Calculations on an O atom (in MoO2; bonded to Mo; accepting an H bond from O; one of 2 alike) of the adsorbed product of the step O-H* + O-MoO2Cl* → (O)2MoO2* + HCl (earlier: MoO2Cl2 binds at O-H and loses Cl as HCl) on amorphous InGaZnO4 with 6.9 OH per nm² (coverage 0.86 per nm²) with PBEsol ΔSCF on r²SCAN+rVV10 geometries (remark: not checked against measurements; one small patch, and a learned potential made the glass; the surface is metastable, as it has a lower form; the product may have lower forms) yield an O 1s core-electron binding energy shift (ΔCEBE) relative to O bound to Mo in an isolated MoO2Cl2 molecule of -3.12 eV. With DD-RSH-CAM, we obtain for a P atom occupying a Si lattice site in β-Si3N4 (remark: this method missed its lab check) a (−1/+1) CTL above the VBM of 4.74 eV, a (−1/+1) CTL below the CBM of 2.14 eV, a (−3/−1) CTL above the VBM of 5.69 eV and a (−3/−1) CTL below the CBM of 1.19 eV. Calculations on CeF2(H2O)6⁺ (aq) (dodecahedral, doublet) with ωB97M-V/SMD//B3LYP-D4 with no outer waters yield a HOMO energy of -8.255 eV, a LUMO energy (may be a diffuse state) of 0.294 eV, a continuum solvation free energy ΔG_solv of -472.1 kJ/mol and a dipole moment about the center of mass of 16.48 D. With r²SCAN ΔSCF on r²SCAN+rVV10 geometries, we obtain for an N atom (bonded to H and 2 C) of gaseous N,N'-diisopropylformamidine (HiPr-fmd) (isolated molecule) a N 1s BE (vs. E_vac, one-point calibration to experiment) of 404.99 eV, a ΔE_B(N 1s) relative to N bound to 3 H in NH3(g) of -0.53 eV, an initial-state contribution to the N 1s core-level shift relative to N bonded to 3 H in gas-phase NH3 of 1.04 eV and a N 1s core-level shift minus its initial-state part, relative to N bonded to 3 H in gas-phase NH3 of -1.57 eV. Calculations on an Al atom occupying a Sn lattice site in rutile SnO2 (charge 0, spin 1/2, about C2v symmetry, nucleus: Al with 6 O at 1.85 to 2.12 Å, part of the defect, 2.12 Å from the atom with the most spin) with r²SCAN on HSE06 geometries yield an e²qQ/h of ²⁷Al of -2.82 MHz and an atomic spin population (Voronoi partitioning) of -0.009 electrons. With r²SCAN-D4//ωB97X-D3(BJ), we obtain for the gas-phase dissociative ionization e⁻ + SiBr3I → SiBr3⁺ + I + 2 e⁻ (remark: not checked against measurements) a thermochemical threshold at 0 K of 10.53 eV. With transition-state theory on HSE06-D3(BJ)//r²SCAN+rVV10, we obtain for the reaction GeCl4 → GeCl3* + Cl* on Si(100)-2×1:H, with a single H on every dimer atom (in-plane cell area 1.18 nm², pressure of the gas 10 Pa) (remark: r2SCAN+rVV10 missed its lab check on sticking probabilities; with estimated vibrations) a log k (base 10, k in s⁻¹) for the surface reaction from the adsorbed state at 250 °C of -10.7. With rev-vdW-DF2, we obtain for Si_Co in CoSi2(111) (Si termination, depth 3.8 Å) a vertical offset of Si above the highest atoms of the clean substrate of -3.66 angstrom, an off-site displacement of Si of 0.12 angstrom, a distance from the Si atom to its nearest Si neighbor of 2.47 angstrom, a Bader effective charge of Si of -0.66 e and a maximum host-atom displacement of 0.31 angstrom. Calculations on the reaction Si-O + HCl → Si-Cl + H-O of one molecule with one Si-O bond in vitreous SiO2 (attack on Si bonded to 4 O, cleaving one typical 1.62 Å bond to O that bridges 2 Si at 140°) with PBE0-D3(BJ) on r²SCAN+rVV10 geometries (remark: not checked against measurements; a learned potential made the glass) yield an insertion energy of the intact molecule from the gas phase to a site beside the bond in the empty glass of -0.43 eV. With RPBE//rev-vdW-DF2, we obtain for the reaction Ru(cymene)(chd)* → Ru(cyclo[C(CH(CH3)2)CHCHC(CH2)CHCH])(chd)* + H* on Ru(0001) precovered with 3.8 NH per nm² (1.59 nm² cell, chd: 1,3-cyclohexadiene, cymene: p-cymene) (remark: any barrier to entering the layer is left out) a transition-state energy relative to the gas-phase reactant of 2.33 eV. Calculations on a Si substitutional in α-Fe with PBEsol (remark: the same calculation in RPBE missed its lab check) yield a V_rel of -0.4 Å^3, a slope of the defect formation energy versus biaxial strain in the (110) plane (tensile positive) of 6 meV/% and a strain coefficient of the formation energy for uniaxial stress along [100], tension positive of 2 meV/%. Calculations on adsorbed Ag cluster of size n = 2 on Al(111) (before reaction with the surface) with PBEsol (remark: the same calculation in r2SCAN+rVV10 missed its lab check) yield an energy of the heaped or upright form less the flat-lying form of 1.38 eV. With DD-PBE0, we obtain for diffusion of the O vacancy along the Σ5 (210)[001] symmetric tilt grain boundary in rock-salt MgO (charge +2) (remark: not checked against measurements; no finite-size charge correction) a migration barrier along [001] of 1.37 eV, a migration barrier along [1-20] of 1.62 eV and an excess migration barrier over bulk for the easiest direction of -0.85 eV. Calculations on gaseous WCl5(SMe) (name: pentachloro(methanethiolato)tungsten) with ωB97X-D3(BJ) yield a Hirshfeld charge of the tungsten atom of 0.52 e, a least positive Hirshfeld partial charge among the chlorine atoms of -0.13 e, a most positive Hirshfeld charge on a single Cl atom of -0.07 e and a Hirshfeld charge on the methanethiolato ligand of 0.03 e. Calculations on the reaction O-H* + HfCl4 → O-HfCl3* + HCl at a full inhibitor layer of ethanol (bound by EtOH + OH* → C2H5O* + H2O; 4.5 per nm²), less one molecule per cell, on hydroxylated m-ZrO2(-111) with 4.5 × 10¹⁴ bridging OH/cm² (surface cell area 1.33 nm²) with optB88-vdW//r²SCAN+rVV10 (remark: not checked against measurements; from a constrained structure, not a true saddle; the true top may be higher) yield an apparent activation energy relative to the separated reactants of -2.01 eV, a reaction barrier from the adsorbed state of 0.61 eV and a shift of the transition-state energy by the inhibitor, inhibited less uninhibited surface, each at its best site of 0.10 eV. With PBEsol ΔSCF on r²SCAN+rVV10 geometries, we obtain for a Cl atom (bonded to Si, and to Mo of the surface; one of 2 alike) of intact adsorbed Si(nPr)Cl3 on bare Mo(110) slab (adsorbed at an areal density of 0.89/nm²) (remark: its lab check passed, but had no case like this; at best metastable, as a reacted form is lower) a Cl 2p3/2 binding energy (referenced to the Fermi level, calibrated to one measured line) of 200.50 eV. Calculations on the gas-phase silylation reaction CuCl + SiH4 → Cu(SiH3) + HCl with CCSD(T)//ωB97X-D3(BJ) (remark: not checked against measurements; its basis overbinds saddles with such heavy atoms, so the barrier is probably too low) yield an activation enthalpy at 298 K relative to the separated reactants on the singlet surface of 81.7 kJ/mol. With PBEsol on HSE06 geometries, we obtain for an O vacancy (charge 0; 0.9 Å into the amorphous HfO2 from the interface; nearest its centre are Si at 1.4 Å, Hf at 1.9 Å and O at 2.5 Å) in a stack of (001)Si/HfO2 structure (remark: atoms' shifts narrowly missed their lab check; one small model of the interface) an initial-state contribution to the defect-induced O 1s binding-energy shift of an atom 3.0 Å from the defect's center of 0.16 eV, a mean defect-induced chemical shift of the oxygen 1s binding energy (initial state, 2 atoms at 3.4 Å from the defect centre) of 0.09 eV, an initial-state contribution to the defect-induced Hf 4f binding-energy shift of an atom 3.5 Å from the defect's center of -0.10 eV, an initial-state contribution to the defect-induced Si 2p binding-energy shift of an atom 3.5 Å from the defect's center of -0.05 eV, a mean defect-induced chemical shift of the oxygen 1s binding energy (initial state, 2 atoms at 3.6 Å from the defect centre) of 0.11 eV and an initial-state contribution to the defect-induced O 1s binding-energy shift of an atom 3.7 Å from the defect's center of -0.08 eV. Calculations on a Cl atom (bonded to 3 W of the surface) of reacted SiMe3Cl (split into C3H9Si (on W) and Cl (on W)) on bare W(110) slab (adsorbed at an areal density of 0.88/nm²) with RPBE ΔSCF on r²SCAN+rVV10 geometries (remark: not checked against measurements; other products may be lower) yield a core-level Cl 2p3/2 binding-energy shift (relative to Cl bonded to Si in gaseous SiMe3Cl, after adding the adsorbate-free surface's work function) of -0.90 eV. With RPBE on rescaled r²SCAN geometries, we obtain for a freestanding 1.7 nm thick membrane with (100) surface orientation, made of CuAl2 (I4/mcm) (17 atomic planes, both surfaces truncated at the Al plane 1.09 Å above the next Al plane, current in the [010] direction at 300 K) (remark: not checked against measurements) a width-normalised ballistic conductance for a chemical potential shift of -0.2 eV of 17.4 G₀/nm, a width-normalised ballistic conductance for a chemical potential shift of -0.1 eV of 17.1 G₀/nm, a width-normalised ballistic conductance for a chemical potential shift of +0.1 eV of 19.1 G₀/nm and a width-normalised ballistic conductance for a chemical potential shift of +0.2 eV of 19.3 G₀/nm. With r²SCAN+rVV10 on rescaled r²SCAN geometries, we obtain for Ar at a vacancy trap on the Al sublattice of Al3Sc (Pm-3m) (Ar neighbors: 4 Sc + 8 Al, incl. vacancy formation energy, μ(Ar) from Ar(g), μ(Al) from elemental Al) (remark: not checked against measurements) an energy of solution ΔE_sol (ZPE not included) of 5.69 eV and a solution energy including r2SCAN zero-point energy of 5.72 eV. Calculations on an In atom (bonded to 5 O; 3.40 Å from the defect) at an O vacancy holding one H (charge +1; as H on metal; the missing O was bonded to 2 In, 1 Ga and 1 Zn; nearest metals Zn at 1.8 Å, In at 2.0 Å, In at 2.1 Å, Ga at 2.8 Å and Ga at 3.5 Å) in a-In–Ga–Zn–O with cation ratio In:Ga:Zn = 3:1:2 with LAK on r²SCAN geometries (remark: such values missed their lab check, which had only other elements; a learned potential made the glass) yield a ¹¹⁵In quadrupolar coupling constant C_Q of -265 MHz. With RPBE, we obtain for a pseudomorphic Zn overlayer on Pd(111) (remark: the same calculation in r2SCAN+rVV10 missed its lab check on wetting; the slab's magnetism may be an artefact) a ΔE_f (ML 1) per atom vs. unstrained bulk metal, negative for wetting of -0.65 eV, a ΔE per atom for adding monolayer 2 from unstrained bulk metal of -0.09 eV, a ΔE per atom for adding monolayer 3 from unstrained bulk metal of -0.01 eV, an excess surface energy of the monolayer-covered substrate over the bare substrate, bulk-metal reference of -1.53 J m⁻², a binding energy per atom of the first monolayer relative to free atoms (positive = bound) of 1.40 eV and a burial energy per atom of the first monolayer, below the substrate's top layer of -0.47 eV. With r²SCAN on r²SCAN+rVV10 geometries, we obtain for reacted NF3 (split into FN (on O) and 2 × F (on Hf)) on hydroxylated m-HfO2(-111) with terminal and bridging OH coverages of 2.3 and 2.3 nm⁻² (adsorbed at an areal density of 0.76/nm²) (remark: other products may be lower) an adsorbate-induced vacuum level shift relative to the adsorbate-free surface of 0.39 eV. Calculations on CH3O-covered Ni-terminated δ-Ni2Si(100), indexed with b < a < c (supercell area of 1.05 nm²) with optB88-vdW//rev-vdW-DF2 (remark: not checked against measurements) yield an adlayer energy of formation normalized per adsorbate, 1.0 adsorbates per nm², reference gases CH4, H2O and H2 of 0.23 eV, an adlayer energy of formation normalized per adsorbate, 2.9 adsorbates per nm², reference gases CH4, H2O and H2 of 0.24 eV, an adlayer energy of formation normalized per adsorbate, 3.8 adsorbates per nm², reference gases CH4, H2O and H2 of 0.27 eV, an adlayer energy of formation normalized per adsorbate, 5.7 adsorbates per nm², reference gases CH4, H2O and H2 of 0.38 eV, an adlayer energy of formation normalized per adsorbate, 7.6 adsorbates per nm², reference gases CH4, H2O and H2 of 0.43 eV and an adlayer energy of formation normalized per adsorbate, 10.5 adsorbates per nm², reference gases CH4, H2O and H2 of 0.83 eV. With RPBE, we obtain for interstitial N segregated to the B20 CoSi(001)/TiN(111) interface with Ti termination of the TiN (interfacial solute density of one atom per 1.15 nm², 6:15 surface cells in coincidence at 0°, TiN side strained by 1.5% and -2.4%) (remark: the same calculation in r2SCAN missed its lab check; an idealized interface, with no sites tried inside the TiN; the interface was relaxed in a higher electronic state; the conductor would break within itself first) a Rice-Wang strengthening energy per solute atom (positive = strengthening, negative = embrittling), solute remaining on the TiN surface of -1.88 eV. With ωB97M-V/C-PCM//B3LYP-D4, we obtain for the aqueous cleavage of the Si-O bond of Si(OH)2-O in the ring Si(OH)2O(SiH2O) (a cluster model of strained SiO2) by F⁻ (3 additional explicit H₂O, etchant at 1 mol L⁻¹, associative reaction path) (remark: this method missed its lab check) a free energy of activation ΔG_act (25 °C, max. rise from reactants or any prior minimum) of 19.3 kJ/mol and a log10(k_Eyring/s⁻¹) per bond at 25 °C with 1 mol/L etchant of 9.4. With r²SCAN+rVV10 + harmonic transition-state theory on rescaled rev-vdW-DF2 geometries and vibrations, we obtain for subsurface O migration toward the (110) surface of Rh (oxygen at 1.6 atoms/nm², resurfacing from the most favorable site at most 2.15 Å deep to the most favorable surface site) a log10 of the rate coefficient in 1/s at 200 °C of 6.7, a log10 of the rate coefficient in 1/s at 300 °C of 7.8 and a log10 of the rate coefficient in 1/s at 400 °C of 8.6. Calculations on dissociative electron ionisation of an isolated Rh(OAc)3 molecule into Rh(OAc)2⁺, neutral OAc and 2 outgoing electrons with r²SCAN-D4//ωB97X-D3(BJ) (remark: not checked against measurements; a ground state's spin is unsure) yield a thermochemical threshold at 0 K of 11.35 eV. Calculations on the transformation of Br2 plus SiH2(SiH3)2 into SiH3Br plus SiH2Br(SiH3) under aqueous conditions (pure water as a continuum only, non-dissociated solutes at 1 mol/L) with LC-ωPBE-D3(BJ)/SMD//B3LYP-D4 (remark: checked against only a few measurements) yield a free energy of reaction ΔG_r (T = 25 °C) of -270.2 kJ/mol. With binary-encounter-Bethe (BEB) theory on Hartree-Fock orbitals with an ωB97M-V threshold, we obtain for gaseous GeMe3(NMe2) (name: (dimethylamino)trimethylgermane) (remark: not checked against measurements) an electron-impact TICS at 50 eV of 19.0 Å², an electron-impact TICS at 70 eV of 20.0 Å², an electron-impact TICS at 100 eV of 19.4 Å², an electron-impact TICS at 200 eV of 15.2 Å², an electron-impact TICS at 500 eV of 8.82 Å² and an electron-impact TICS at 1000 eV of 5.32 Å². Calculations on O-site F in amorphous In-Ga mixed oxide ([In]:[Ga] = 1:1) (O site with d(O–Ga) = 1.83 Å and d(O–In) = 2.11, 2.16 Å in the defect-free cell) with HSE06 (remark: a learned potential made the glass; not checked against measurements; one site in one model; includes a lasting rearrangement of the glass) yield a (−1/+1) CTL below the CBM of -0.52 eV.